Q: What does r2SCAN+U give for Cu3WO6 [Pa-3] (temperature: 300) (remark: without scattering by spins)?
A: The lattice thermal conductivity in its best direction at 300 K by the Boltzmann equation in r2SCAN+U is 1.58 W/(m K), the mean lattice thermal conductivity with one isotope of each element at 300 K by the Boltzmann equation in r2SCAN+U is 1.58 W/(m K), the lattice thermal conductivity along a at 300 K by the Boltzmann equation in r2SCAN+U is 1.58 W/(m K), the lattice thermal conductivity along b at 300 K by the Boltzmann equation in r2SCAN+U is 1.58 W/(m K) and the lattice thermal conductivity along c at 300 K by the Boltzmann equation in r2SCAN+U is 1.58 W/(m K).

Task: estimate the r2SCAN+U result for Fe2OF3 [No. 38] (temperature: 300, grain: 50) (remark: without scattering by spins).
Answer: lattice thermal conductivity in its best direction at 300 K by the Boltzmann equation in r2SCAN+U 7.96 W/(m K), mean lattice thermal conductivity with one isotope of each element at 300 K by the Boltzmann equation in r2SCAN+U 6.48 W/(m K), lattice thermal conductivity along a at 300 K by the Boltzmann equation in r2SCAN+U 7.96 W/(m K), lattice thermal conductivity along b at 300 K by the Boltzmann equation in r2SCAN+U 5.67 W/(m K) and lattice thermal conductivity along c at 300 K by the Boltzmann equation in r2SCAN+U 5.77 W/(m K)

Task: estimate the r2SCAN+U result for NiGe(BO3)2 [R-3] (temperature: 300) (remark: without scattering by spins).
Answer: lattice thermal conductivity in its best direction at 300 K by the Boltzmann equation in r2SCAN+U 23.60 W/(m K), mean lattice thermal conductivity with one isotope of each element at 300 K by the Boltzmann equation in r2SCAN+U 22.21 W/(m K), lattice thermal conductivity along a at 300 K by the Boltzmann equation in r2SCAN+U 23.60 W/(m K), lattice thermal conductivity along b at 300 K by the Boltzmann equation in r2SCAN+U 23.60 W/(m K) and lattice thermal conductivity along c at 300 K by the Boltzmann equation in r2SCAN+U 17.12 W/(m K)

Q: What does r2SCAN+U give for Hf2TiO6 [P42/mnm] (temperature: 300)?
A: The lattice thermal conductivity in its best direction at 300 K by the Boltzmann equation in r2SCAN+U is 10.21 W/(m K), the mean lattice thermal conductivity with one isotope of each element at 300 K by the Boltzmann equation in r2SCAN+U is 9.47 W/(m K), the share of the heat-carrying phonons' scattering that is by four-phonon collisions at 300 K by the Boltzmann equation in r2SCAN+U is 8.7 %, the free path beyond which half of the heat is carried at 300 K by the Boltzmann equation in r2SCAN+U is 32.3 nm, the lattice thermal conductivity along a at 300 K by the Boltzmann equation in r2SCAN+U is 8.94 W/(m K) and the lattice thermal conductivity along b at 300 K by the Boltzmann equation in r2SCAN+U is 8.94 W/(m K).

Task: estimate the r2SCAN+U+rVV10 result for MnV3Cl8 [No. 164] (temperature: 300) (remark: without scattering by spins).
Answer: lattice thermal conductivity in its best direction at 300 K by the Boltzmann equation in r2SCAN+U 9.43 W/(m K), mean lattice thermal conductivity with one isotope of each element at 300 K by the Boltzmann equation in r2SCAN+U 6.79 W/(m K), lattice thermal conductivity along a at 300 K by the Boltzmann equation in r2SCAN+U 9.43 W/(m K), lattice thermal conductivity along b at 300 K by the Boltzmann equation in r2SCAN+U 9.43 W/(m K) and lattice thermal conductivity along c at 300 K by the Boltzmann equation in r2SCAN+U 1.25 W/(m K)

Task: estimate the r2SCAN+U result for MgNi2O4 [No. 10] (temperature: 300) (remark: without scattering by spins).
Answer: lattice thermal conductivity in its best direction at 300 K by the Boltzmann equation in r2SCAN+U 36.91 W/(m K), mean lattice thermal conductivity with one isotope of each element at 300 K by the Boltzmann equation in r2SCAN+U 25.18 W/(m K), lattice thermal conductivity along a at 300 K by the Boltzmann equation in r2SCAN+U 20.24 W/(m K), lattice thermal conductivity along b at 300 K by the Boltzmann equation in r2SCAN+U 36.91 W/(m K) and lattice thermal conductivity along c at 300 K by the Boltzmann equation in r2SCAN+U 16.12 W/(m K)

Task: estimate the r2SCAN+U result for Mg3NiSi2O8 [No. 166] (temperature: 300) (remark: without scattering by spins).
Answer: lattice thermal conductivity in its best direction at 300 K by the Boltzmann equation in r2SCAN+U 25.41 W/(m K), mean lattice thermal conductivity with one isotope of each element at 300 K by the Boltzmann equation in r2SCAN+U 26.25 W/(m K), lattice thermal conductivity along a at 300 K by the Boltzmann equation in r2SCAN+U 25.41 W/(m K), lattice thermal conductivity along b at 300 K by the Boltzmann equation in r2SCAN+U 25.41 W/(m K) and lattice thermal conductivity along c at 300 K by the Boltzmann equation in r2SCAN+U 25.34 W/(m K)

Q: What does r2SCAN+U give for LiCuO2 [No. 12] (temperature: 300)?
A: The lattice thermal conductivity in its best direction at 300 K by the Boltzmann equation in r2SCAN+U is 33.18 W/(m K), the mean lattice thermal conductivity with one isotope of each element at 300 K by the Boltzmann equation in r2SCAN+U is 15.72 W/(m K), the share of the heat-carrying phonons' scattering that is by four-phonon collisions at 300 K by the Boltzmann equation in r2SCAN+U is 15.1 %, the free path beyond which half of the heat is carried at 300 K by the Boltzmann equation in r2SCAN+U is 15.8 nm, the lattice thermal conductivity along a at 300 K by the Boltzmann equation in r2SCAN+U is 6.18 W/(m K) and the lattice thermal conductivity along b at 300 K by the Boltzmann equation in r2SCAN+U is 33.18 W/(m K).